Calculated properties

Q: What does DFT-PBEsol give for NaKTa2O6 (space group R3) (under 2 GPa pressure) (remark: doubtful)?
A: The hole mass (harmonic mean over directions) is 1.851 m_e.

Task: estimate the DFT-PBEsol result for Zn2SSe (space group Cm).
Answer: hole mass (harmonic mean over directions) 0.361 m_e

Q: What does r2SCAN+rVV10 give for Mo2SSe3 (space group P-3m1) (-1.5% (0001) biaxial strain)?
A: The hole mass (harmonic mean over directions) is 1.211 m_e.

Task: estimate the r2SCAN+rVV10 result for WMoS4 (space group C2/m) (at 1.5 GPa).
Answer: hole mass (harmonic mean over directions) 0.604 m_e

Task: estimate the DFT-PBEsol result for cristobalite-like GeSe2 (space group I-42d) (under uniaxial strain of -2.4% in the [100] direction).
Answer: hole mass (harmonic mean over directions) 0.357 m_e, energy relative to the unstrained cell 0.799 meV/atom and uniaxial stress, positive in tension -0.339 GPa

Task: estimate the rSCAN result for ZnBe2N2 (space group P-3m1).
Answer: hole mass (harmonic mean over directions) 0.612 m_e

Task: estimate the PBE+D3(BJ) result for Si3GeN4SeO (space group P1) (+1.5% (100) biaxial strain) (remark: doubtful).
Answer: hole mass (harmonic mean over directions) 3.127 m_e

Task: estimate the PBE+D3(BJ) result for Sn3S5Se (space group P3m1).
Answer: hole mass (harmonic mean over directions) 0.551 m_e

Task: estimate the DFT (LDA) result for AlSbO4 (space group P3121) (remark: doubtful).
Answer: hole mass (harmonic mean over directions) 7.229 m_e

Q: What does DFT-PBEsol give for B1 RbF (-3% biaxial strain parallel to (110), zero out-of-plane strain) (remark: doubtful)?
A: The hole mass (harmonic mean over directions) is 2.674 m_e.

Q: What does DFT-PBE give for LaSnAlTiO6 (space group F-43m) (remark: doubtful)?
A: The hole mass (harmonic mean over directions) is 0.883 m_e.

Q: What does DFT (r2SCAN) give for Sr3Zr2SnO9 (space group P4/mmm)?
A: The hole mass (harmonic mean over directions) is 1.355 m_e.

Task: estimate the DFT-PBEsol result for SnGeSi2O8 (space group Pm) (under uniaxial strain of +1.6% in the [001] direction).
Answer: hole mass (harmonic mean over directions) 1.466 m_e, energy relative to the unstrained cell 1.520 meV/atom and uniaxial stress, positive in tension 3.445 GPa

Task: estimate the r2SCAN+D3(BJ)-ATM result for K5CuSb2 (space group R-3m) (+2.4% (0001) biaxial strain) (remark: doubtful).
Answer: hole mass (harmonic mean over directions) 1.123 m_e

Task: estimate the rev-vdW-DF2 result for Pb4SSeTe2 (space group C2/m) (under uniaxial strain of -1.5% in the [100] direction) (remark: doubtful).
Answer: hole mass (harmonic mean over directions) 0.131 m_e

Q: What does DFT-PBE give for ZrSiC2 (space group P63mc)?
A: The hole mass (harmonic mean over directions) is 0.237 m_e.

Q: What does DFT-PBEsol give for B4N3P (space group P-43m)?
A: The hole mass (harmonic mean over directions) is 0.407 m_e, the shear modulus (Hill average) is 266.3 GPa, the Young's modulus (Hill average) is 611.0 GPa, the elastic constant C11 is 577.0 GPa and the elastic constant C12 is 144.3 GPa.

Task: estimate the DFT-PBE result for Ga2Al3Sb5 (space group Cm) (-1.5% (001) biaxial strain).
Answer: hole mass (harmonic mean over directions) 0.107 m_e, energy relative to the unstrained cell 4.015 meV/atom and mean in-plane stress, positive in tension -1.409 GPa

Q: What does DFT-PBEsol give for Pb2TiSnO6 (space group P4/mmm)?
A: The hole mass (harmonic mean over directions) is 0.462 m_e.

Task: estimate the DFT (r2SCAN) result for Al3PAs2 (space group P3m1).
Answer: hole mass (harmonic mean over directions) 0.299 m_e

Q: What does WC give for SnPtS2Se2 (space group P-3m1) (remark: doubtful: the gap is so narrow that the bands may be inverted)?
A: The hole mass (harmonic mean over directions) is 0.784 m_e.

Task: estimate the vdW-DF-C09 result for Sn4SSe3 (space group Pm) (remark: doubtful).
Answer: hole mass (harmonic mean over directions) 0.240 m_e

Task: estimate the vdW-DF2 result for CdI2-type MgI2 (space group P-3m1) (-1.2% (0001) biaxial strain).
Answer: hole mass (harmonic mean over directions) 0.619 m_e, energy relative to the unstrained cell 1.779 meV/atom and mean in-plane stress, positive in tension -0.699 GPa

Q: What does RPBE give for Ga3Al3P5As (space group P3m1) (-0.5% (0001) biaxial strain)?
A: The hole mass (harmonic mean over directions) is 0.328 m_e, the energy relative to the unstrained cell is 0.637 meV/atom and the mean in-plane stress, positive in tension is -0.878 GPa.